Simulation summary

Pt$_{7}$MnGe$_{2}$(100) surface (space group I4/mmm, No. 139), 7.9 Å thick film by HSE06 hybrid DFT → calculated band gap E$_{g}$ 0.0 eV
AgRu$_{2}$Y$_{4}$(0001) surface (space group R$\bar{3}$m, No. 166), 7.7 Å thick film by optB88-vdW → calculated band gap E$_{g}$ 0.0 eV
Y3Sc7 (space group C2/m), (110) surface, 9.0 Å film by SG4 → calculated band gap E$_{g}$ 0.0 eV
Al3BNP3 (space group Cm), (010) surface, 5.2 Å film by HSE12 → calculated band gap E$_{g}$ 1.1 eV
Zn$_{5}$Ni (space group Amm2, No. 38) by DFT (PBEsol) → calculated band gap E$_{g}$ 0.0 eV
NiHf$_{2}$Si$_{2}$ (space group C2/m, No. 12) by HSEsol → calculated band gap E$_{g}$ 0.0 eV
RaN$_{2}$(010) surface (space group C2/c, No. 15), 4.5 Å thick film by HSE06 hybrid DFT → calculated band gap E$_{g}$ 0.0 eV
Lu$_{2}$Ge$_{2}$O$_{7}$ (lutetium digermanate) (space group C2/m, No. 12) by mBEEF → calculated band gap E$_{g}$ 4.7 eV
Pt$_{4}$Ti$_{2}$ZrSi$_{4}$ (space group Imm2, No. 44) by HSE06 hybrid DFT → calculated band gap E$_{g}$ 0.0 eV
Ti4MoC4 (space group I4/m), (001) surface, 8.6 Å film by HSE06 hybrid DFT → calculated band gap E$_{g}$ 0.0 eV
Zr3HfTi2GeSi2 (space group Amm2) by MS-B86bl → calculated band gap E$_{g}$ 0.0 eV
Mo4Cr5 (space group I4/mmm), (110) surface, 12.6 Å film by MS1 → calculated band gap E$_{g}$ 0.0 eV